At the DFT (PBEsol) level, CaAu2Se4 in I41/a (at 1 GPa) shows a median photon energy of the optical transitions of 2.338 eV.
At the DFT (PBEsol) level, Ir5CuAl4 in P4/mmm, tetragonal (-1% (001) biaxial strain) shows a N(E) within ~0.2 eV of EF of 0.291 states/eV per atom, an energy relative to the unstrained structure of 3.522 meV atom⁻¹ and a mean biaxial stress (tension positive) of -4.119 GPa.